Simulation summary

a free-standing (100) film of 2 cation layers cut from polar orthorhombic (Pca21) Hf0.5Zr0.5O2, polar axis c, Hf and Zr in alternate planes, with 2 × (O replaced by 2 F) on each face per 26 Å² cell | r²SCAN on r²SCAN+rVV10 geometries (remark: not checked against measurements) | surface energy (mean of both faces, relative to the crystal and free HF and H2O at 0 K): -1.2 J/m2 | energy relative to the bulk monoclinic (P21/c) phase and free HF and H2O at 0 K: -930.4 meV per cation | energy of the crystal that it was cut from relative to the bulk monoclinic (P21/c) phase: 54.6 meV per cation | vacuum level at the polarization's positive face minus that at its negative face: 0.07 eV
freestanding (010)-oriented ZrO2 thin film 6 cation layers thick, cut from the ferroelectric orthorhombic Pca2_1 phase, polar axis c, 1×2 cell, bare | HSE06 on r²SCAN+rVV10 geometries (remark: not checked against measurements) | surface energy (mean of both faces): 1.7 J/m2 | energy relative to the bulk monoclinic (P21/c) phase: 534.1 meV per cation | energy of the crystal that it was cut from relative to the bulk monoclinic (P21/c) phase: 62.7 meV per cation | magnitude of the difference between its faces' vacuum levels: 0.75 eV
free-standing (111) slab of monoclinic (P21/c) HfO2 with 5 cation layers, with 1 NH3 taken up on each face per 49 Å² cell | one-shot HSE06 on r²SCAN+rVV10 orbitals and geometries (remark: not checked against measurements) | surface energy (mean of both faces, relative to the crystal and free NH3 at 0 K): 0.9 J/m2 | energy relative to the bulk monoclinic (P21/c) phase and free NH3 at 0 K: 274.1 meV per cation | energy change from the bare film (per NH3 taken up, negative if favorable): -1.356 eV
a free-standing (0001) film of 5 cation layers cut from layered hexagonal (P63/mmc) GaN, indexed on a 3.3 × 3.3 × 4.7 Å cell, bare | PBEsol on r²SCAN+rVV10 geometries (remark: not checked against measurements) | surface energy (mean of both faces): 0.4 J/m2 | energy relative to the bulk wurtzite (P63mc) phase: 565.2 meV per cation | energy of the crystal that it was cut from relative to the bulk wurtzite (P63mc) phase: 470.8 meV per cation | magnitude of the difference between its faces' vacuum levels: 0.01 eV
free-standing GeO2 in the rutile structure (P42/mnm, (101) slab, thickness = 6 cation layers), at -2% biaxial strain, bare | LDA on r²SCAN+rVV10 geometries (remark: not checked against measurements) | surface energy (mean of both faces, relative to the equally strained crystal): 1.9 J/m2 | energy relative to the bulk rutile (P42/mnm) phase without strain: 451.6 meV per cation | energy of the equally strained crystal that it was cut from relative to the bulk rutile (P42/mnm) phase without strain: 16.7 meV per cation | magnitude of the difference between its faces' vacuum levels: 0.00 eV
a free-standing (10-10) film of 2 cation layers cut from hexagonal (P-3m1) La2O3, indexed on a 3.9 × 3.9 × 6.1 Å cell, bare | LDA on r²SCAN+rVV10 geometries (remark: not checked against measurements; it may have no barrier to the lower form; only metastable) | surface energy (mean of both faces): 1.5 J/m2 | energy relative to the bulk hexagonal (P-3m1) phase: 1136.9 meV per cation | magnitude of the difference between its faces' vacuum levels: 0.00 eV
orthorhombic NiSi (nickel monosilicide) (space group No. 62), (102) face, outer planes as cut: Ni/Si/Ni/Ni at depths of 0.0/0.1/0.6/1.3 Å, axes: 5.2 × 3.4 × 5.6 Å | RPBE//rev-vdW-DF2 (remark: not checked against measurements) | surface energy (at mid-range chemical potentials): 2.4 J/m2
self-supporting (112)-cut sheet of tetragonal anatase (I41/amd) TiO2 made up of 6 layers of cations, with 4 H2O taken up on each face per 29 Å² cell | LDA on r²SCAN+rVV10 geometries (remark: the same calculation in r2SCAN+rVV10 missed its lab check) | surface energy (mean of both faces, relative to the crystal and free H2O at 0 K): -1.6 J/m2 | energy change from the bare film (per H2O taken up, negative if favorable): -1.223 eV
orthorhombic PtSi (platinum silicide) (space group No. 62), (101) face, outer planes as cut: Si/Pt2/Pt/Pt at depths of 0.0/0.2/1.7/1.8 Å, axes: 5.7 × 3.6 × 6.0 Å | r²SCAN+rVV10//rev-vdW-DF2 (remark: not checked against measurements) | surface energy (at mid-range chemical potentials): 2.0 J/m2
cubic Al3Sc (scandium trialuminide) (space group No. 221), (100) face, outer planes as cut: AlSc/Al2/AlSc/Al2 at depths of 0.0/2.0/4.1/6.1 Å | rev-vdW-DF2 (remark: not checked against measurements) | surface energy (at mid-range chemical potentials): 1.5 J/m2 | surface energy (Al-poor limit): 1.3 J/m2 | surface energy (Al-rich limit): 1.7 J/m2
a free-standing (100) film of 3 cation layers cut from θ (C2/m) Al2O3, indexed on a 11.8 × 2.9 × 5.6 Å cell, bare | r²SCAN+rVV10 (remark: not checked against measurements) | surface energy (mean of both faces): 1.4 J/m2 | energy relative to the bulk α (corundum, R-3c) phase: 537.3 meV per cation | energy of the crystal that it was cut from relative to the bulk α (corundum, R-3c) phase: 76.9 meV per cation | magnitude of the difference between its faces' vacuum levels: 2.65 eV
orthorhombic TiSi (titanium monosilicide) (space group No. 62), (101) face, outer planes as cut: Ti/Ti/TiSi/Si at depths of 0.0/0.4/1.4/1.8 Å, axes: 6.5 × 3.6 × 5.0 Å | optB88-vdW//rev-vdW-DF2 (remark: not checked against measurements) | surface energy (at mid-range chemical potentials): 3.0 J/m2
unsupported (001) thin film of β-phase (C2/m) Ga2O3 with a thickness of 4 cation layers, indexed on a 12.2 × 3.0 × 5.8 Å cell, bare | r²SCAN+rVV10 (remark: not checked against measurements; it may have no barrier to the lower form; only metastable) | surface energy (mean of both faces): 2.1 J/m2 | energy relative to the bulk β (C2/m) phase: 605.1 meV per cation | energy above the lowest structure found for this film: 112 meV per cation | magnitude of the difference between its faces' vacuum levels: 1.42 eV
tetragonal Pt2Si (diplatinum silicide) (space group No. 139), (213) face, outer planes as cut: Pt/Si/Pt/Pt at depths of 0.0/0.3/0.7/1.3 Å, axes: 4.0 × 4.0 × 6.0 Å | rev-vdW-DF2 (remark: not checked against measurements) | surface energy: 1.6 J/m2
cubic W (tungsten) (space group No. 229), (3 3 -2) facet, unreconstructed, vicinal to (110) | DFT-PBEsol (remark: not checked against measurements) | surface energy: 3.9 J/m2
orthorhombic Rh2Si (space group No. 62), (100) face, outer planes as cut: Rh/Rh/Si/Si at depths of 0.0/0.7/1.1/1.4 Å, axes: 5.5 × 3.9 × 7.4 Å | rev-vdW-DF2 (remark: not checked against measurements) | surface energy: 2.5 J/m2
a free-standing (0001) film of 4 cation layers cut from wurtzite (P63mc) AlN, 2×2 cell, with 1 × (N³⁻ added on the positive face and N³⁻ taken off on the negative face) per 33 Å² cell | r²SCAN+rVV10 (remark: not checked against measurements; unsure, as the film's gap is nearly or fully closed in r2SCAN+rVV10) | surface energy (mean of both faces): 3.6 J/m2 | energy relative to the bulk wurtzite (P63mc) phase: 934.4 meV per cation | vacuum level at the polarization's positive face minus that at its negative face: -0.03 eV
tetragonal CuAl2 (copper dialuminide) (space group No. 140), (211) face, outer planes as cut: Al/Al/Al/Al at depths of 0.0/0.3/0.4/0.7 Å, axes: 6.0 × 6.0 × 4.9 Å | r²SCAN+rVV10//rev-vdW-DF2 (remark: not checked against measurements; in this method the crystal is unstable against its neighbouring phases) | surface energy (at mid-range chemical potentials): 1.3 J/m2